Simulation summary

monoclinic Bi1 Ni6 Sn7 in Pm, no. 6 / LDA / electronic DOS in a window of about ±0.4 eV centered on the Fermi energy: 0.467 states/eV per atom
RbAlS2 in Ama2, I substituting for S (5-fold site), 1 in 16 / PBEsol+D3(BJ) / total spin moment per cell: 1 μ_B / largest on-site spin moment: 0.233 μ_B
(100) tetragonal Au4 In2 Sb1 Sn1 surface in I4/mmm, no. 139, 8.4 Å thick film / r2SCAN (remark: doubtful) / electronic DOS in a window of about ±0.2 eV centered on the Fermi energy: 0.357 states/eV per atom
monoclinic ordered Sn0.5Ge0.5S0.25Se1.75 in Pm, no. 6, Al at the Ge position (next to 2 S and 4 Se), 1 in every 4 substituted / rVV10 / ΔE_sub: -1.55 eV
HfNb2Ir9 in P-3m1 / r2SCAN / volume: 15.0 Å³/atom
(110) tetragonal Pb4 Se1 Sn1 Te4 surface in I4mm, no. 107, 12.7 Å thick film / PBEsol / calculated smallest direct gap: 0.586 eV
Ag2In2S3O in Pm / SevenNet-l3i5 (machine-learned potential) / formation energy per atom: -0.52 eV per atom
monoclinic C7 Hf8 N1 Zr2 in Pm, no. 6, mid pair / PET-MAD-S 1.6 (machine-learned potential) / pairwise interaction energy ΔE_int (positive = repulsive): 0.061 eV
Mg2NiO3 in P-3m1, (11-20) surface, 8.9 Å film / MACE-MPA-0 (machine-learned potential) / E_surf: 1.97 J m-2
NpI3 in Cmcm, sheet, 3 layers / rVV10+SOC / IP: 4.87 eV
(100) orthorhombic H1 N2 P1 surface in P212121, no. 19, 9.3 Å thick film / WC (remark: doubtful: it includes the strain energy of another functional's geometry) / E_surf: 1.96 J m-2
tetragonal Au1 In5 Sc1 in P4/mmm, no. 123, Hg at the In position (11-fold site), 1 in every 20 substituted / r2SCAN / cell length a: 4.713 Å / c-axis lattice parameter: 7.342 Å / mean distance between the dopant and its 11 nearest neighbours: 3.144 Å / ΔV/V (per-atom volumes): -0.523 %